crystal & space group & case & method & result & expt. \\
\hline
WPb2 & P6222 & (0001) surface, 10.1 Å film & DFT-PBEsol & surface energy σ 0.6 J/m^2 & - \\
cubic BAs & - & - & DFT-PBE & calculated Eg^dir 3.246 eV & smallest direct gap = 4.12 eV (298 K, ellipsometry) \\